First-principles data

Compound	Space group	Functional	Average distance from Ge to its 6 nearest neighbors [Å]	Average distance from Si to its 6 nearest neighbors [Å]
SiGeBi6O14	C2	r2SCAN meta-GGA	1.942	1.840